First-principles data

At the WC level, Mn3CoNi4 [P4/mmm] shows a net magnetic moment μ of 1.0 Bohr magnetons per atom. At the DFT-r2SCAN level, TaNi7 [Fm-3m] shows a net magnetic moment μ of 0.3 Bohr magnetons per atom. According to DFT-HSE06, HfTaTi2O8 [C2/m] (+4.5% biaxial (001) strain at constant perpendicular cell length) has a net magnetic moment μ of 0.1 Bohr magnetons per atom. According to PBEsol+SOC, Cu2Co8In5Ga [I4/mmm] has a net magnetic moment μ of 0.2 Bohr magnetons per atom.